{"compound": "Ca5Ga6", "space_group": "Cmmm", "method": "r²SCAN", "absorption cross section per unit volume of a small sphere in water from 400 to 700 nm [μm²/μm³]": 22, "absorption cross section per unit volume of a small sphere in water from 700 to 1350 nm [μm²/μm³]": 7.4}